Computed values

- Hf3WAl8 (space group R3m, #160): DFT (r2SCAN) mean Bader basin volume (Hf) 16.6 Å³, mean Bader basin volume (W) 24.2 Å³, mean Bader basin volume (Al) 15.4 Å³
- Sc3MgRu4 (space group R-3m, #166): DFT (r2SCAN) mean Bader basin volume (Sc) 9.9 Å³, mean Bader basin volume (Mg) 5.2 Å³, mean Bader basin volume (Ru) 23.2 Å³
- Sr6Ge2N (space group P21/c): DFT (r2SCAN) mean Bader basin volume (Sr) 24.0 Å³, mean Bader basin volume (Ge) 57.5 Å³, mean Bader basin volume (N) 21.1 Å³
- Ba2MgAu3As4 (space group P-4m2): DFT (r2SCAN) mean Bader basin volume (Ba) 26.0 Å³, mean Bader basin volume (Mg) 7.1 Å³, mean Bader basin volume (Au) 24.7 Å³, mean Bader basin volume (As) 25.5 Å³